According to DFT-PBEsol, GaAl3Sr2Se8 (space group Pm) (in the Ba2Al3GaSe8 lattice) (remark: doubtful) has a m_e* of 0.55 mₑ.
At the r²SCAN+D3(BJ) level, C6H4F8N2O6 (space group P-1) (remark: doubtful) shows a m_e* of 7.77 mₑ.